DFT results

With PBEsol, we obtain for In4GaAs4Sb [Cm] a lowest optical-branch frequency at the BZ center (negative for an imaginary mode) of 37.24 cm-1.
Calculations on Hf6ZnSn2 [P-62m] with PBEsol yield a lowest optical-branch frequency at the BZ center (negative for an imaginary mode) of 78.90 cm-1.